Calculated properties

Q: What does DFT-PBE give for trigonal Cs2BaEuI6 (P3, No. 143)?
A: The crystal density is 3.57 g/cm^3, the signed distance to the hull of all other phases (positive above) is 28 meV per atom and the cohesive energy of the solid is 2.96 eV atom⁻¹.